{"formula": "Ge1 O8 P2 Sr1", "sg": "C2/m", "xc": "SOGGA11", "remark": "doubtful", "hole mass (harmonic mean over directions) [m_e]": 2.241}
{"formula": "C6H8As2", "sg": "P21/c", "case": "4 GPa", "xc": "HLE17", "hole mass (harmonic mean over directions) [m_e]": 0.413}